Computed values

According to r2SCAN, the Ba-Ca-Rh compound BaCa3Rh (P1, #1) has a states at the Fermi level of 0.67 per eV per atom.

According to r2SCAN, the Zr-Ni-Au-Al compound ZrNiAuAl (P-3m1, #164) has a formation energy of -0.64 eV per atom.